At the DFT-PBEsol level, a (110) thin film of Zr3Ag5 (thickness of about 7 Å, with substitution of the outermost Ag by Au) shows a vacuum work function of 4.3 eV.
At the HSEsol+SOC level, the (001) face of Zr2NiCu (No. 11) (film thickness 11.9 Å) shows a vacuum work function of 3.0 eV.